| Crystal | Case | Theory | Remark | Result |
|---|---|---|---|---|
| amorphous Al2O3 with 7.2 OH per nm² | MoO2Cl2 adsorbed on a full inhibitor layer of pivalic acid (bound by tBuCOOH + OH* → C5H9O2* + H2O; 3.6 per nm²), less one molecule per cell,, 1.11 nm² cell, gas at 10 Pa | transition-state theory on optB88-vdW//r2SCAN+rVV10 | not checked against measurements; one patch of a glass that a learned potential made; the slab has a lower form; with estimated vibrations | log10 of the equilibrium fractional coverage by the intact molecule, ignoring reactions (400 °C) -5.4 |
| amorphous SiO2 with 4.1 OH/nm² | H2O adsorbed on a full inhibitor layer of butylphosphonic acid (bound by BuPO3H2 + OH* → PC4H10O3* + H2O; 3.4 per nm²), surface cell area 1.45 nm², p = 10 Pa | transition-state theory on ωB97M-V//r2SCAN+rVV10 | r2SCAN+rVV10 missed its lab check on layers' densities and losses; one patch of a glass that a learned potential made; the slab has a lower form | log10 of the equilibrium fractional coverage by the intact molecule, ignoring reactions (250 °C) -4.4 |
| amorphous Si3N4 surface with 4.3 NH2 nm⁻² and 4.3 NH nm⁻² | Mo(CO)6 adsorbed on a full inhibitor layer of 1,2,4-triazole (bound by triazole + NH2* → C2H2N3* + NH3; 3.4 per nm²), less one molecule per cell,, surface cell area 1.16 nm², p = 10 Pa | transition-state theory on ωB97M-V//r2SCAN+rVV10 | not checked against measurements; one patch of a glass that a learned potential made; the slab has a lower form; with estimated vibrations | log10 of the equilibrium fractional coverage by the intact molecule, ignoring reactions (250 °C) -5.7 |
| clean Ru(0001) surface | bis(ethylcyclopentadienyl)ruthenium adsorbed on a full inhibitor layer of (dimethylamino)trimethylsilane (bound by SiMe3(NMe2) → SiC5H14N* + ½ H2; 1.9 per nm²), surface cell area 1.57 nm², p = 10 Pa | transition-state theory on r2SCAN+rVV10 | not checked against measurements; with estimated vibrations | log10 of the equilibrium fractional coverage by the intact molecule, ignoring reactions (250 °C) -9.1 |
| clean W(110) surface | tris(dimethylamino)silane adsorbed on a full inhibitor layer of (dimethylamino)trimethylsilane (bound by SiMe3(NMe2) → SiC5H14N* + ½ H2; 2.0 per nm²), surface cell area 1.48 nm², p = 10 Pa | transition-state theory on r2SCAN+rVV10 | not checked against measurements; with estimated vibrations | log10 of the equilibrium fractional coverage by the intact molecule, ignoring reactions (250 °C) -9.2 |
| clean (100) surface of TiN | bis(tert-butylimido)bis(dimethylamido)molybdenum adsorbed on a full inhibitor layer of aniline (bound by aniline → C6H6N* + ½ H2; 4.5 per nm²), less one molecule per cell,, surface cell area 1.78 nm², p = 10 Pa | transition-state theory on r2SCAN+rVV10 | not checked against measurements; with estimated vibrations | log10 of the equilibrium fractional coverage by the intact molecule, ignoring reactions (250 °C) -9.6 |